Calculated properties

| compound | space group | functional | result | observed |
|---|---|---|---|---|
| NaCsSb | I4/mmm | r2SCAN+rVV10 | m* of holes parallel to the (001) plane 0.66 m0; c-axis hole effective mass 1.3 m0 | - |
| CuAu-ordered copper aluminum diselenide | - | r2SCAN+rVV10 | modulus of elasticity in shear 18.4 GPa; Young modulus 46.1 GPa; Poisson ratio 0.25; mass per unit volume 4.85 g/cm^3; hydrostatic bulk modulus 23.4 GPa; universal anisotropy index A^U 3.1 | CuAlSe2 (chalcopyrite, I-42d): density = 4.69 g/cm³ (298 K), bulk modulus = 84 GPa |